When tetragonal neodymium osmium aluminum boride NdOs₂Al₂B [P4/mmm] is calculated with PBEsol (remark: doubtful), the formation energy from the elements is -0.47 eV per atom.
When orthorhombic TaTi₂Fe₃Co₃Si₃ [Imm2] is calculated with PBEsol, the formation energy from the elements is -0.65 eV per atom.
When trigonal BePb₂SSe₂ [P3̄m1] is calculated with HSE06 (remark: doubtful: it includes the strain energy of another functional's geometry), the formation energy from the elements is -0.39 eV per atom.
When Sc2PO [R-3m] is calculated with HSE06, the formation energy from the elements is -2.19 eV per atom.
When GaAl2Sb3 [Pmn21] is calculated with r2SCAN, the formation energy from the elements is -0.25 eV per atom.
When LaLuZrGa2 [I-4m2] is calculated with r2SCAN-L, the formation energy from the elements is -0.45 eV per atom.
We ran r2SCAN on tetragonal lanthanum molybdenum gallium carbide LaMo₂Ga₂C [P4/mmm] and found that its formation energy from the elements is -0.43 eV per atom.
When rhombohedral GaGePb [R3̄m] is calculated with MACE-MPA-0 (machine-learned potential), the formation energy from the elements is 0.22 eV per atom.
We ran HSE06 on Zr6Ga2FeN3 [C2/m] and found that its formation energy from the elements is -1.12 eV per atom.
When tetragonal HfRh₄Zn₂Ga intermetallic [P4/mmm] is calculated with TM, the formation energy from the elements is -0.79 eV per atom.
When rhombohedral tin phosphide SnP [R3m] is calculated with r2SCAN+rVV10, the formation energy from the elements is 0.03 eV per atom.
We ran LDA on tetragonal Mg₄AuCu intermetallic [I422] and found that its formation energy from the elements is -0.28 eV per atom.